Simulation summary

Within LAK on r2SCAN geometries, Si-substituted GaP (F-43m, 1.56% Si occupancy on the Ga site, 3.9×10²⁰ cm⁻³) (non-SOC calculation, ordered array of neutral impurities, host at its undoped r2SCAN lattice constants) (remark: the same calculation in HSE06 missed its lab check; the sampled k-points may miss some valleys) is found to have an optical effective mass m*_opt of the dopant-free host with as many extra electrons and a uniform neutralizing background of 0.401 mₑ and a bare free-carrier plasmon energy of the impurity-free host with the same number of added electrons in jellium of 1.15 eV. Within HSE06 on r2SCAN geometries, Si-substituted BP (F-43m, P-site dopant fraction 3.12%, dopant concentration 1.3×10²¹ cm⁻³) (non-SOC calculation, ordered array of neutral impurities, host at its undoped r2SCAN lattice constants) (remark: this method missed its lab check) is found to have a rigid-band optical mass of the undoped host at the same hole density of 0.414 mₑ and an unscreened plasma energy Ep for an equal density of holes in the frozen band structure of the undoped crystal of 2.11 eV. Within r2SCAN on r2SCAN+rVV10 geometries, 2H-MoTe2 (P63/mmc) with V on 4.17% of the Mo sites (5.4×10²⁰ cm⁻³) (bulk layered crystal, periodic array of neutral dopants, at the undoped r2SCAN+rVV10 lattice, no spin-orbit coupling) (remark: the same calculation in HSE06 missed its lab check) is found to have a rigid-band optical mass of the undoped host at the same hole density of 1.25 mₑ and an unscreened plasma energy Ep for an equal density of holes in the frozen band structure of the undoped crystal of 0.774 eV. Within TASK on r2SCAN geometries, Si-substituted AlP (F-43m, 3.12% Si occupancy on the Al site, 7.6×10²⁰ cm⁻³) (non-SOC calculation, ordered array of neutral impurities, host at its undoped r2SCAN lattice constants) (remark: the same calculation in HSE06 missed its lab check) is found to have an optical effective mass of the undoped host in the rigid-band approximation at the same electron concentration of 0.405 mₑ and an unscreened ħω_p (undoped host, rigid bands, same electron concentration) of 1.61 eV.